Task: estimate the HSE06 result for a neutral Ir vacancy (site 1 of 3) in K3Ir2O6 in R-3 (44-atom cell) (remark: doubtful: differences from other cells or methods may come from unequal k-meshes, smearings or other settings).
Answer: maximum spin magnetic moment on a single atom 1.146 μB

Task: estimate the HSE06 result for C_O in double perovskite La₂MgGeO₆ (16.7% C-doped) (remark: doubtful).
Answer: maximum spin magnetic moment on a single atom 1.051 μB